Calculated properties

compound & case & functional & remark & molecular ΔE_ads (negative for binding) [eV] \\
\hline
W (110), bare & Mo(C6H6)2 adsorbed on a full inhibitor layer of acetylacetone (enol) (bound by Hacac → C5H7O2* + ½ H2; 2.7 per nm²), less one molecule per cell,, A = 1.48 nm² per cell & r²SCAN+rVV10 & not checked against measurements; a structure isn't fully relaxed & -1.97 \\